DFT results

We ran HSE06 on Ta substituting for Ba in BaSi2 [P4332] (12.5% Ta) and found that its calculated E_LUMO − E_HOMO is 0.000 eV.
When a neutral Pt-on-Ni antisite defect (site 2 of 3) in Ni5Pt6Co [P4/mmm, #123] (48 atoms/cell) is calculated with r2SCAN+rVV10, the density of states within about 0.4 eV of the Fermi energy is 0.958 states/eV per atom, the spin polarization near the Fermi level is -57.96 %, the net spin magnetisation per cell is 35.35 μB and the largest on-site spin moment is 2.214 μB.
We ran r2SCAN on a sheet of Sr2SeBr2 [R-3m] (2 layers) and found that its CBM depth below vacuum is 3.05 eV.
When a neutral N-on-Zn antisite defect in ZnTi3N [P6_3/mmc, #194] (30 atoms/cell) is calculated with HSE12s, the density of states within about 0.4 eV of the Fermi energy is 0.357 states/eV per atom.
When Bi2RbCsS4(100) [C2, #5] (d_slab = 19.6 Å) is calculated with LDA, the ionization potential (IP) is 4.99 eV.
When a neutral B interstitial defect in Zn5Au2Ir [C2/m, #12] (32 atoms/cell) is calculated with HSE06, the density of states within about 0.4 eV of the Fermi energy is 0.225 states/eV per atom.
When Y2O2Cl5 [Cmmm] is calculated with MACE-MPA-0 (machine-learned potential), the E_f is -1.79 eV per atom.
When a neutral native S interstitial in Rb2As2SSe3 [P1, #1] (32 atoms/cell) is calculated with HSE06, the calculated maximum gap around the Fermi energy is 2.299 eV and the calculated E_LUMO − E_HOMO is 2.299 eV.
We ran LDA on a neutral Pd-on-Zn antisite (next to 4 Pd and 4 Zn) in TiPdZn2 [F-43m] (32-atom cell, from the pure elements) (remark: doubtful: it includes the strain energy of another functional's geometry) and found that its ΔE_f is -0.07 eV.
We ran PBEsol on Ga3NiCo2 [P4/mmm, #123] and found that its density of states within about 0.4 eV of the Fermi energy is 0.540 states/eV per atom.
We ran r2SCAN+D3(BJ) on TaHf2S4Te2 [Cm] and found that its average bond length from Te to its 3 closest atoms is 2.890 Å.
We ran PBEsol on μ-Ni7Nb6 and found that its volume is 13.4 A^3/atom.